DFT results

formula; method; remark; reaction energy with each species adsorbed separately [eV]
scission of surface-bound CCHCHCC(CHC)CHO into surface-bound CCHCCHO and CCHCHC on Ru(101̄5); rev-vdW-DF2; not checked against measurements; -0.64